First-principles data

According to r2SCAN with semicore states, an O atom (bonded to 3 Ga at 1.85 to 1.98 Å) in amorphous In-Ga-O with In:Ga = 1:5 (defect-free, quenched sample 5) (remark: such values missed their lab check; a learned potential made the glass) has an oxygen-17 quadrupolar coupling C_Q of 5.60 MHz.
At the LAK on r2SCAN geometries level, an O atom (bonded to 4 In; 3.69 Å from the defect) at an O vacancy holding two H (charge 0; as two H on metals; the missing O was bonded to 1 In and 2 Zn; nearest metals Zn at 2.0 Å, In at 2.1 Å, Zn at 2.3 Å, In at 3.4 Å and In at 3.4 Å) in amorphous In-Zn-O with In:Zn = 2:1 (remark: such values missed their lab check; a learned potential made the glass) shows an oxygen-17 quadrupolar coupling C_Q of 2.44 MHz.
At the r2SCAN+rVV10 level, a Hf atom (bonded to 4 N, and to 2 Ru of the surface) of intact adsorbed Hf(NEt2)4 on bare Ru(0001) (coverage 0.63 per nm²) shows a shortest Hf-N bond distance of 2.13 Å, a largest bonded Hf–N distance of 2.18 Å, a shortest Hf–Ru bond length to the surface of 2.84 Å, a maximum Hf–Ru bond distance to the substrate of 2.92 Å and a height above the topmost non-hydrogen atom of the adsorbate-free surface of 2.6 Å.
At the DFT (r2SCAN) level, a Ga atom (bonded to 4 O; 2.79 Å from the defect) at an O vacancy holding two H (charge 0; as two H on metals; the missing O was bonded to 2 Ga and 1 Zn; nearest metals Ga at 1.8 Å, Zn at 2.0 Å, Ga at 2.8 Å, Zn at 3.2 Å and Zn at 3.3 Å) in amorphous Ga-Zn oxide (Ga:Zn = 1:5) (remark: such values missed their lab check; a learned potential made the glass; includes a lasting rearrangement of the glass) shows a ⁷¹Ga quadrupole coupling C_Q (eQV_zz/h) of 21.6 MHz and an asymmetry parameter of the nuclear quadrupole interaction of 0.28.
According to TASK, interstitial H near the interface of HfO2 on GaAs(110) (6.2 Å into the GaAs from interface 2, the lower (110) face of GaAs against HfO2, bonded to 1 As + 1 Ga at charge +1, bonded to 1 Ga at charge -1) (remark: one site in one model; shallow levels aren't counted; its depth differs with its charge) has an equilibrium trap charge state with the Fermi level at Ev of GaAs of 1 e and a thermodynamically stable charge state at EF = E_CBM in GaAs of -1 e.
According to optB88-vdW//rev-vdW-DF2, the reaction H2O* + O* → 2 OH* on Al/Rh-terminated RhAl(110) precovered with 8.9 O per nm² (1.01 nm² cell) (remark: the same calculation in rev-vdW-DF2 missed its lab check on clean surfaces' barriers; the surface itself rearranges; the layer rearranges into a higher form than its reference, and a lower one may exist; may include a further rebuilding of the surface) has an energy barrier measured from the isolated adsorbed reactants of 0.30 eV, an Ea,rev (from separately adsorbed products) of 0.50 eV and a difference in gas-referenced transition-state energy between the covered and clean surfaces (covered − clean) of -0.73 eV.
At the r2SCAN+rVV10 level, polar orthorhombic (Pca21) Hf0.5Zr0.5O2 with Sr on 6.25% of the cation sites and compensating vacancies on 3.12% of the O sites ((111) film at -2% biaxial strain, one quasi-random Hf15Zr15Sr2O62 cell, uniform polarization reversal with the polar and spacer layers swapping roles) shows a mean anion shift relative to the cation sublattice of 0.513 Å and an anion effective charge Z_eff averaged over its displacement of -1.97 e.
At the DFT (PBEsol) level, Ru in place of Co at the Σ = 5 (310) symmetric tilt grain boundary (tilt axis [001]) in fluorite CoSi2 (one solute atom per 0.89 nm²) (remark: not checked against measurements) shows an E_seg at the most stable segregation site, relative to a substitutional site in bulk CoSi2 (negative if bound) of -1.27 eV.
At the DFT (r2SCAN) level, a Zn atom (neighbours O at 1.91, 1.91 and 2.15 Å; nearest metal Ga at 2.78 Å; 1.67 Å from the defect) at an O vacancy holding one H (charge 0; as H on metal; the missing O was bonded to 1 In, 1 Ga and 1 Zn; nearest metals Zn at 1.7 Å, Ga at 1.8 Å, In at 2.3 Å, Zn at 3.4 Å and Zn at 3.5 Å) in amorphous In-Ga-Zn oxide (In:Ga:Zn = 5:1:6) (remark: not checked against measurements; a learned potential made the glass; it may ionize in a larger cell; the isotropic part lacks core polarization; this form is never the stable one in HSE06) shows an A_iso(⁶⁷Zn) of 119 MHz, a smallest-magnitude principal value of the ⁶⁷Zn hyperfine tensor of 108 MHz, a ⁶⁷Zn hyperfine principal value (intermediate in magnitude) of 113 MHz and a zinc-67 principal hyperfine parameter A of largest magnitude of 136 MHz.
According to r2SCAN+rVV10, an S atom (in C2H5S; bonded to C, and to 2 Zr of the surface) of reacted EtSH (split into C2H5S (on Zr) and H (on O)) on bare monoclinic ZrO2(001) (coverage 0.93 per nm²) (remark: the surface is metastable, as it has a lower form; other products may be lower) has a sulfur–carbon bond length of 1.83 Å, a shortest S–Zr bond length to the surface of 2.68 Å, a maximum S–Zr bond distance to the substrate of 2.71 Å and a height above the topmost non-hydrogen atom of the adsorbate-free surface of 1.1 Å.
At the B3LYP-D4/C-PCM level, the first intermediate in the aqueous oxidation of the Ge-Si bond of GeH(OH)2-SiH3 (a cluster model of SiGe) by H2O2 with F⁻ (3 further explicit waters, etchant at 1 mol/L, its parts already together, multistep oxidation; at this point: with the bond whole) shows a Ge–Si_LG distance (LG: leaving group) of 2.745 Å.
At the PBE0-D3(BJ)//ωB97X-D3(BJ) level, the SbCl2 + rearranged NiPr2⁺ + 2e⁻ channel in the electron ionization of gas-phase SbCl2(NiPr2) (remark: not checked against measurements) shows a thermochemical reaction threshold ΔE(0 K) of 6.95 eV.
At the HSE06 on r2SCAN+rVV10 geometries level, Y,P-codoped polar orthorhombic HfO2 (Pca2₁) with 6.25% Y and 6.25% P on the cation sites (stress-free, one quasi-random Hf28Y2P2O64 cell, uniform polarization reversal with oxygen crossing the cation planes, through Pbcm) shows a theoretical electronic band gap (at the transition state) of 3.9 eV.
At the DFT (r2SCAN) level, N_O near the Al2SiO5/GaN(0001) interface (0.8 Å into the amorphous Al2SiO5 from interface 1, the Ga face, (0001), of GaN against Al2SiO5, at a site bonded to 2 Al + 1 Ga, Fermi level at the VBM of GaN, against N2 molecules and O2 molecules) (remark: one site in one model; not converged with the cell's size; not checked against measurements) shows a defect formation energy E_f for q = +2 of 3.67 eV and a defect formation energy E_f for q = +1 of 4.77 eV.
According to LAK on r2SCAN geometries, an In atom (bonded to 5 O; 3.60 Å from the defect) at an O vacancy holding one H (charge +1; as H on metal; the missing O was bonded to 3 Ga; nearest metals Ga at 1.7 Å, Ga at 1.9 Å, Ga at 2.2 Å, In at 3.2 Å and Ga at 3.7 Å) in amorphous In-Ga-O with In:Ga = 1:2 (remark: such values missed their lab check, which had only other elements; a learned potential made the glass; includes a lasting rearrangement of the glass) has a C_Q (e²qQ/h) of ¹¹⁵In of 302 MHz.
At the hybrid DFT (HSE06) level, the complex formed by Ba at the Hf position and W at the Hf position in m-HfO2 (charge +1, spin 1/2, about C1 symmetry, nucleus: Hf with 7 O at 2.00 to 2.79 Å, 2.79 Å from the atom with the most spin) (remark: a lower, rearranged state exists; the isotropic part lacks core polarization) shows a Hf-177 isotropic HFCC of -14.4 MHz and a ¹⁷⁷Hf dipolar HFC A_dip (A∥ = A_iso + 2A_dip) of 0.33 MHz.
According to DFT (r2SCAN), the Co-S complex formed by replacing two Cu atoms with one Co and one S in Cu (Fm-3m, cubic) (108-site supercell, 4.39 Å apart, on lattice sites 4.37 Å apart, sharing 2 host neighbours) (remark: this method missed its lab check on indium's pairs in Cu and Ag; a lower filling of the d orbitals may be missing) has an E_bind (> 0 attractive, < 0 repulsive) of 0.012 eV.
At the HISS level, an interface-adjacent O interstitial in the Al2O3/GaN(0001) heterostructure (3.8 Å into the amorphous Al2O3 from interface 1, the Ga face, (0001), of GaN against Al2O3, bonded to 2 Al + 1 O at charge 0, bonded to 3 Al at charge -2) (remark: one site in one model; a metastable level in HSE06; the same calculation in HSE06 missed its lab check) shows an ε(0/-1) − E_VBM, GaN of 1.76 eV and an ε(-1/-2) − E_VBM, GaN of 0.81 eV.
At the LAK on r2SCAN geometries level, an O atom (bonded to 1 In and 3 Zn; 3.38 Å from the defect) at interstitial H (charge +1; as a hydroxyl; nearest metals Zn at 2.3 Å, Zn at 2.4 Å, Zn at 2.5 Å, In at 2.6 Å and Zn at 2.7 Å) in amorphous In-Zn oxide (In:Zn = 1:2) (remark: such values missed their lab check; a learned potential made the glass; includes a lasting rearrangement of the glass) shows an oxygen-17 quadrupolar coupling C_Q of 2.42 MHz.
At the harmonic transition-state theory on RPBE//rev-vdW-DF2 level, the elementary step hfac* + H2O* → H(hfac)* + OH* over Rh(100) (Hhfac: hexafluoroacetylacetone (enol), hfac: hexafluoroacetylacetonate) shows a log10 of the reverse rate constant in s⁻¹ at 300 °C, per site at unit coverages of 10.2.
At the r2SCAN-D4//ωB97X-D3(BJ) level, GeH(OCH3)3 + CH3OH → Ge(OCH3)4 + H2 (gas-phase protonolysis) shows a ΔrH(298 K) of -43.8 kJ/mol.
According to HSE06 on r2SCAN geometries, the recoil ejection of Si(CH3) from the surface of Si-CH3-capped amorphous SiO2 with 4.1 groups per nm² (kick along the outward normal to the group Si(CH3) as a whole, which has 3 Si-O bonds to the surface and whose Si lies 2.25 Å below the highest atom, 1.45 nm² cell at 0 K) (remark: not checked against measurements; a learned potential made the glass) has an unrelaxed removal energy of neutral Si(CH3) (all atoms fixed) of 15.26 eV.
According to PBEsol on HSE06 geometries, Hg at the Ga position in GaP (charge 0, spin 1/2, about Cs symmetry, nucleus: P with 3 Ga at 2.32 to 2.35 Å and 1 Hg at 2.48 Å, 4.05 Å from the atom with the most spin, mean of 2 alike) (remark: probably depends on the cell's size; sensitive to the k-mesh; the isotropic part lacks core polarization; in a test radical the isotropic part was over 25% off the all-electron value) has a ³¹P Fermi contact hyperfine constant of 9.70 MHz and a ³¹P anisotropic hyperfine coupling constant b (A∥ = a + 2b) of 16.0 MHz.
According to RPBE//rev-vdW-DF2, atomic Cl adsorbed on Si-terminated C54-TiSi2(111) precovered with 5.9 I per nm² (1.36 nm² cell) (remark: the same calculation in rev-vdW-DF2 missed its lab check on clean surfaces; the surface itself rearranges; the layer has a lower arrangement that the search missed) has a ΔE_ads (negative for stable adsorption) of -2.40 eV and a ΔE_ads relative to the clean surface (positive = weaker adsorption) of 0.47 eV.
According to harmonic transition-state theory on rev-vdW-DF2, the reaction MoCl4* → MoCl3* + Cl* on Si-terminated Mo3Si(110) precovered with 7.4 Cl per nm² (1.35 nm² cell) (remark: this method missed its lab check on clean surfaces' barriers; the layer rearranges into a higher form than its reference, and a lower one may exist; may be too fast, as any rise to the separated fragments isn't counted) has a log10(kf/s⁻¹) at 200 °C of 9.5, a log10(kf/s⁻¹) at 300 °C of 10.0 and a log10(kf/s⁻¹) at 400 °C of 10.3.
At the r2SCAN+rVV10 level, an isolated O adatom on Nb(110) shows a shortest distance to an Nb atom at the transition state of the lowest-barrier hop of 1.95 Å, a height h at the TS of the most favorable hop, above the top atom of the clean surface of 1.28 Å, a net Bader charge at the saddle point of the lowest-energy hopping path of -1.18 e and a magnitude of the adatom's Hirshfeld spin moment at the transition state of the lowest-barrier hop of 0.00 μ_B.
At the r2SCAN+rVV10 level, 3-atom Au cluster on CH3-covered Si(111) with full coverage of one CH3 on each top-layer Si atom (lowest form found, unreacted with the surface) (remark: this method missed its lab check; may include a change of the surface itself; an atom lies within the surface; includes the cost of raising sunken adatoms to the surface; the intact adatom is only metastable; rests on an intact structure that is metastable against reacting with the surface) shows an energy per atom to break the cluster up completely into isolated adatoms on the surface of 1.01 eV and a reaction energy for cluster(N) → cluster(N−1) + isolated adatom, all adsorbed of 1.04 eV.
At the HSE06 + one-dimensional multiphonon theory level, Zn on Ga's site next to a vacancy of N in wurtzite GaN (P63mc) (net spin 0 μB at charge +2 and 1 μB at charge +1) (remark: one charge is never the lowest (negative U); from an extrapolated curve; other routes probably dominate; such values missed their lab check badly, and real capture can be far faster) shows a direct nonradiative multiphonon electron capture cross section at T = 300 K, initial charge state +2 of 2.6e-17 cm², a direct nonradiative multiphonon electron capture cross section at T = 150 K, initial charge state +2 of 2e-18 cm², a direct nonradiative multiphonon electron capture cross section at T = 450 K, initial charge state +2 of 1.9e-16 cm², an electron capture coefficient Cn at 300 K by direct multiphonon capture, initial charge state +2 of 6.7e-10 cm³/s and an apparent activation energy for thermally activated electron capture, from σn(T) near 300 K, capture at charge +2 of 0.12 eV.
According to DFT (PBEsol), the band of the bend of OH bonded to Ga and In (the higher in wavenumber of 2 such; one mode per cell) at the reacting site after the step O-ZrCl3* + H2O → O-ZrCl2(OH)* + HCl (earlier: ZrCl4 binds at O-H and loses Cl as HCl) on amorphous InGaZnO4 with 6.9 OH per nm² (1.2 nm² cell) (remark: such values missed their lab check in r2SCAN+rVV10; one small patch, and a learned potential made the glass; other bonds also changed, which the equation doesn't show; the product may have lower forms) has a vibrational frequency in the harmonic approximation of 1117 1/cm.
According to BEEF-vdW on rev-vdW-DF2 geometries, an ordered monolayer of the sulfonic acid C12H26O3S (R-SO3H → RSO3* + H*, R = dodecyl, H* on a surface anion) on bare MgO(100) (remark: this kind of calculation missed its lab check) has a surface coverage that minimizes the energy per molecule (out of 3.25, 3.79 and 4.55) of 3.25 molecules/nm².
At the hybrid DFT (HSE06) level, interstitial Zn in ScAl7N8 (Cm) (an ordered alloy) (remark: a charge may not be stable; a lower state may be missing; not converged with the cell's size; the host's gap may be too narrow; this method missed its lab check) shows a charge-state transition level (−1/−2) under the CBM of 0.17 eV.
According to DLPNO-CCSD(T)/CBS//B3LYP-D4 plus ωB97M-V/SMD solvation, the wet-etch step in which aqueous HF cleaves the Si-H bond on silicon (modeled as the cluster SiH(SiH3)(OH)-H) (3 further explicit waters, etchant at 1 mol/L, associative path) (remark: this method missed its lab check) has a Gibbs free energy of association of the separated reactants into the reactant complex at 25 °C of 23.9 kJ/mol, a Gibbs free energy change for forming the intermediate adduct from the separated reactants at 25 °C of 69.5 kJ/mol, a Gibbs free energy of TS2 (Si–H bond cleavage with H transfer) relative to the separated reactants at 25 °C of 73.2 kJ/mol and a ΔG(separated reactants → product complex) at 25 °C of -73.9 kJ/mol.